β-WSi2, W-site As, sublattice concentration 1/9 | SevenNet-0 (machine-learned potential) | energy of substitution: 2.5 eV
Al7P3As4 [P1, triclinic], As-site Sb (site 4 of 4), sublattice concentration 1/8 | r2SCAN | energy of substitution: 1.1 eV